First-principles data

Crystal; Symmetry; Theory; Volume [Å³/atom]
Li4BaAs2; R-3m, No. 166; PBEsol; 20.1
Na2WF6; Immm, No. 71; r2SCAN-L; 11.9